With r2SCAN+U, we obtain for MnVO4 (C2/c) a density of 3.86 g/cm³ and an energy above competing phases of 0 meV/atom.
With DFT-PBE, we obtain for hexagonal AuLaGe (P63mc, no. 186) a calculated band gap of 0.00 eV.
With DFT-PBE, we obtain for A15 CoV3 a shear modulus of 112.1 GPa and a Young's modulus of 286 GPa.
Calculations on trigonal AlTmTeO6 (P312, no. 149) with a learned potential, harmonic, on a structure that the potential relaxed and DFT didn't yield a lowest optical phonon at Γ (negative if imaginary) by a learned potential of -68 cm⁻¹, a highest phonon at Γ without the LO shift by a learned potential of 676 cm⁻¹, a lowest phonon among the waves that double the cell (negative if imaginary) by a learned potential of -49 cm⁻¹, a most imaginary phonon (negative, or 0 if there is none) by a learned potential of -68 cm⁻¹ and a top of the phonon spectrum by a learned potential of 740 cm⁻¹.
With DFT-r2SCAN, we obtain for trigonal Mn2Bi2Se5 (P-3m1, no. 164) a density of 6.01 g/cm³, an energy above competing phases of 20 meV/atom and a cohesive energy of 3.27 eV/atom.
With DFT-r2SCAN, we obtain for monoclinic NpCuO4 (P21/c, no. 14) a shear modulus of 47 GPa and a Young's modulus of 125 GPa.
With mTASK, we obtain for tetragonal CaO (I4/mcm, no. 140) a calculated excess of the least direct gap over the band gap in mTASK of 0.00 eV.
With r2SCAN+D4, we obtain for Ge5Sb2Te5 (Cm) a formation energy of -0.02 eV per atom.
With r2SCAN+rVV10, we obtain for CuNi(OH)2F2 (P21) a volume of 8.5 Å³ per atom.
Calculations on ScV3O5 (Cm) with r2SCAN+U yield a formation energy of -2.71 eV per atom.
With DFT-HSE06, we obtain for hexagonal HgBaO2 (P-6m2, no. 187) a calculated least direct gap of 4.38 eV.
With DFT-PBE, we obtain for orthorhombic CdI3Br (Fddd, no. 70) a magnetic moment of 0.00 μB per atom.
With DFT-r2SCAN, we obtain for SrBiMn2O6 (I4mm) a volume of 11.6 Å³ per atom.
Calculations on B-type Lu2O3 with DFT-r2SCAN yield a magnetic moment of 0.00 μB per atom.
With r2SCAN+U, we obtain for tetragonal Rh2FeO6 (P42/mnm, no. 136) (element: Li) a calculated band gap once filled with Li of 0.31 eV.
Calculations on monoclinic SnFe2MnCo2O8 (C2/m, no. 12) with r2SCAN+U yield a formation energy of -1.66 eV per atom.